DFT results

crystal  system  method  remark  result
amorphous In-Zn-O with In:Zn = 2:1  In atom (bonded to 4 O and 1 H; to 4 O without the defect; 2.24 Å from the defect) at interstitial H (charge -1; as H on metal; nearest metals Zn at 1.7 Å, In at 2.1 Å, In at 2.2 Å, In at 3.0 Å and In at 3.0 Å)  LAK on r2SCAN geometries  such values missed their lab check, which had only other elements; a learned potential made the glass; usually not the lowest form at this charge  quadrupole coupling C_Q of ¹¹⁵In 160 MHz
amorphous phase of In-Ga-Zn-O with 3:2:1 cation stoichiometry  In atom (bonded to 5 O at 2.09 to 2.23 Å), melt-quench model no. 6, without defects  r2SCAN with semicore states  such values missed their lab check, which had only other elements; a learned potential made the glass  quadrupole coupling C_Q of ¹¹⁵In -208 MHz
amorphous In-Zn-O with In:Zn = 5:1  In atom (bonded to 6 O; to 5 O without the defect; 2.87 Å from the defect) at an O vacancy holding one H (charge +1; as H on metal; the missing O was bonded to 4 In; nearest metals In at 2.0 Å, In at 2.3 Å, In at 2.5 Å, In at 2.9 Å and Zn at 3.4 Å)  HSE06 on r2SCAN geometries  such values missed their lab check, which had only other elements; a learned potential made the glass  quadrupole coupling C_Q of ¹¹⁵In -305 MHz
amorphous In-Ga-O with In:Ga = 2:1  In atom (bonded to 6 O; 3.67 Å from the defect) at interstitial H (charge -1; as H on metal; nearest metals Ga at 1.5 Å, In at 2.5 Å, Ga at 2.6 Å, Ga at 3.1 Å and In at 3.4 Å)  r²SCAN  such values missed their lab check, which had only other elements; a learned potential made the glass; usually not the lowest form at this charge; includes a lasting rearrangement of the glass  quadrupole coupling C_Q of ¹¹⁵In 128 MHz; field-gradient asymmetry η 0.29
amorphous In2O3  In atom (bonded to 5 O at 2.03 to 2.34 Å), melt-quench model no. 5, without defects  r2SCAN with semicore states  such values missed their lab check, which had only other elements; a learned potential made the glass  quadrupole coupling C_Q of ¹¹⁵In -280 MHz
amorphous In-Ga-O with In:Ga = 3:1  In atom (bonded to 4 O at 2.04 to 2.14 Å), melt-quench model no. 6, without defects  r2SCAN with semicore states  such values missed their lab check, which had only other elements; a learned potential made the glass  quadrupole coupling C_Q of ¹¹⁵In 385 MHz